Simulation summary

Task: estimate the r2SCAN+rVV10 result for the etch step (*CH2)2(*O)SiF + H2O(g) → (*CH2)2SiF(OH) + *OH (H2O breaking the Si-O back bond; CH2 in place of two of the site's O neighbours) on α-cristobalite SiO2(101) with 4.9 single silanols per nm² (1.63 nm² cell).
Answer: dipole change Δμ per cell along the outward surface normal (adsorbed-product state minus starting surface) -0.03 e Å

Q: What does r2SCAN meta-GGA give for C on O's site next to S on O's site in monoclinic HfO2 in P21/c (charge +2, on the O site with 3 Hf at 2.04 to 2.14 Å) (remark: such values missed their lab check)?
A: The initial-state O 1s BE shift vs. pristine bulk (one atom, 2.0 Å from defect center) is 2.12 eV, the initial-state O 1s BE shift vs. pristine bulk (one atom, 2.7 Å from defect center) is 0.32 eV, the initial-state O 1s BE shift vs. pristine bulk (one atom, 3.0 Å from defect center) is 0.66 eV, the initial-state O 1s BE shift vs. pristine bulk (one atom, 3.1 Å from defect center) is 0.20 eV, the oxygen 1s initial-state core-level shift (CLS) in binding energy with respect to the pristine crystal, for the one atom with the lower value among 2 inequivalent types 3.3 Å from the center of the defect is 0.22 eV and the O 1s BE shift vs. defect-free bulk in the initial-state approximation (single atom 3.3 Å from the defect centre, higher-valued of 2 environments at this distance) is 0.63 eV.

Task: estimate the DD-PBE0 on HSE06 geometries result for a nearest-neighbor $\mathrm{Be_{Si}}$–$\mathrm{Al_{Si}}$ pair in 4H-SiC in P6$_{3}$mc, no. 186 (4H polytype, charge -1, spin 1, on the hexagonal site of Si and the hexagonal site of Si, about C1 symmetry, nucleus: C with 3 Si at 1.86 to 1.88 Å and 1 Be at 1.90 Å, 3.2 Å from the atom with the most spin) (remark: the ground state is unsure).
Answer: ¹³C Fermi contact term a 23.0 MHz, dipolar ¹³C hyperfine coupling constant T (A∥ = a$_{iso}$ + 2T) 10.8 MHz and N↑ − N↓ in the atom's Voronoi cell 0.242 electrons

Q: What does r2SCAN meta-GGA give for O diffusion along the (20-21)[1-210] symmetric tilt grain boundary in hcp Ru (remark: this method missed its lab check)?
A: The Arrhenius activation energy for diffusion along [1-210], including any point-defect formation term is 1.04 eV, the Arrhenius activation energy for diffusion along [10-1-4], including any point-defect formation term is 2.20 eV, the activation energy difference relative to bulk diffusion, along the easiest direction is -0.09 eV and the ΔQ + E$_{seg}$ for the direction of lowest activation energy, with ΔQ = Q$_{gb}$ − Q$_{bulk}$ is -1.28 eV.

Task: estimate the HSE06 ΔSCF on r2SCAN+rVV10 geometries result for a Ta atom (bonded to 5 N) of intact adsorbed Ta(NMe2)5 on bare α-Al$_{2}$O$_{3}$ (0001) substrate (adsorption density 0.73 nm⁻²) (remark: not checked against measurements; partly dissociated, with a bond stretched by over 18%; at best metastable, as a reacted form is lower; less sure for a transition metal in a compound).
Answer: Ta 4f7/2 core-level binding-energy shift relative to Ta with 5 N neighbours in gaseous PDMAT 1.41 eV

Task: estimate the LAK with a full core hole on r2SCAN geometries result for an O atom (neighbours Ga at 1.82 Å (which has 4 O), Ga at 1.91 Å (4 O), Ga at 1.92 Å (4 O); 1.84 Å from the defect) at an O vacancy (charge +2; the missing O was bonded to 1 In and 2 Ga; nearest metals Ga at 1.9 Å, Ga at 2.2 Å, In at 2.7 Å, Ga at 3.2 Å and Zn at 3.5 Å) in amorphous InGaZnO$_{4}$ with a low mass density of 5.24 g cm⁻³ (broadening = 1 eV, energy calibrated to expt. ZnO peak) (remark: such values missed their lab check; a learned potential made the glass).
Answer: onset energy of the oxygen K-edge NEXAFS spectrum at the 0.25 Mb level 532.22 eV, O K-edge XAS centroid (528–548 eV) 538.99 eV, O K-edge XAS peak position (1st of 4 peaks) 533.3 eV, energy of the 2nd of 4 peaks in the O K-edge XANES 535.3 eV, energy position of peak 3 of 4 in the O K-edge absorption spectrum 538.7 eV and photon energy of the 4th of 4 absorption maxima at the oxygen K edge 541.9 eV

Q: What does HSE06 hybrid DFT give for a $\mathrm{Al_{La}}$ center in cubic La$_{2}$O$_{3}$ (at the 24d position, 6 × O at ⟨d⟩ = 2.45 Å) (remark: a charge may not be stable; a further charge may be stable)?
A: The lower limit of the stable charge states is -2 e.

Task: estimate the HSE06 hybrid DFT result for I on As's site in luzonite Ga3AlAs4 in P-43m (an ordered alloy) (remark: a further charge may be stable).
Answer: highest stable charge state 2 e and lower limit of the stable charge states 0.00 e